* 4H-BaMnO3: r2SCAN+U shortest Mn–O bond length 1.90 Å, shortest Ba–O bond length 2.82 Å
* Tl2UTe2O8 [P-1]: HSE06 hybrid DFT theoretical direct band gap 3.30 eV, theoretical energy gap including spin-orbit interaction 3.13 eV, theoretical SOC-corrected minimum direct gap 3.15 eV
* HfTa3Mn4 [P4/mmm, #123]: r2SCAN meta-GGA volume magnetization μ0M 0.023 T, spin polarization at the Fermi level -44 %
* Cs4KAt5 [I4/mmm, #139]: r2SCAN+rVV10 Vzz(K) -0.62 ×10²¹ V/m², K-site field-gradient asymmetry parameter 0.00, K quadrupolar coupling constant CQ (absolute value) 0.898 MHz, highest-frequency K NQR line 0.449 MHz
* Tl2MnTe2 [Ibam, #72]: r2SCAN+rVV10 shifted to the HSE06 gap theoretical E_onset − Eg 0.15 eV, direct-transition absorption onset at α = 10 × 10⁴ cm⁻¹ 2.09 eV, α at 589 nm (direct transitions only) 10 per μm, ideal solar cell efficiency for a 0.5 μm thick absorber with direct absorption only 24.7 %
* Cu2SiSe2S [Cmc21, #36]: r2SCAN meta-GGA electron effective mass me* along the c direction 0.22 m_e, electron effective mass along [100] 0.41 m_e, electron mass parallel to the b-axis 0.46 m_e
* K2PbF6 [P-3m1]: HSE06 hybrid DFT theoretical direct band gap 5.55 eV, theoretical energy gap including spin-orbit interaction 5.53 eV, theoretical SOC-corrected minimum direct gap 5.55 eV
* Hg3VTe2F6 [C2/m, #12]: r2SCAN+U enthalpy of formation -1.84 eV per atom
* DyZnTl [P63/mmc, #194]: r2SCAN meta-GGA (remark: 4f levels left out) theoretical VBM–CBM gap 0.00 eV
* Ba2Au3 [R-3m]: r2SCAN meta-GGA G 15.2 GPa, Young's modulus (Y) 40.3 GPa, Poisson ratio 0.33, density ρ 8.96 g cm⁻³, K 36.2 GPa, Ranganathan–Ostoja-Starzewski anisotropy index 0.88
* Hg2SeBrCl [C2/m, #12]: r2SCAN+rVV10 me* 0.30 m_e
* Ba7SbSe5 [Cmcm, #63]: r2SCAN+rVV10 Se 4p electron count per atom (filled states) 5.5, occupied Se 4p band centre relative to EF -3.32 eV
* Zr3Co2Si4 [C2/m, #12]: r2SCAN meta-GGA volume 15.3 Å³/atom
* BaCaSn [P-62m, #189]: r2SCAN meta-GGA spectral reflectance R(λ) at 450 nm 40 %, spectral reflectance R(λ) at 550 nm 48 %, spectral reflectance R(λ) at 633 nm 49 %, spectral reflectance R(λ) at 650 nm 49 %
* Pb4O2(SO4)(OH)2 [P-1]: HSE06 hybrid DFT theoretical direct band gap 4.04 eV, theoretical energy gap including spin-orbit interaction 3.60 eV, theoretical SOC-corrected minimum direct gap 3.88 eV
* Zn4MnSe5 [R3m, #160]: r2SCAN meta-GGA m*_DOS (electrons) 0.16 m_e, effective density of states in the conduction band at 300 K 1.6e+18 cm^-3, spacing of the two lowest conduction bands in the spin channel of the CBM 0.52 eV, mh 3.8 m_e, hole DOS mass mdh 5.3 m_e, effective density of states for holes at T = 300 K 3.1e+20 cm^-3